First-principles data

Q: What does DFT-PBEsol give for hexagonal close-packed Zr (biaxial ε_∥ = +2%, (0001) plane)?
A: The resistivity at 300 K is 53.9 μΩ cm.
In experiments on unstrained Zr (α hcp, P63/mmc), the resistivity is 40 μΩ cm.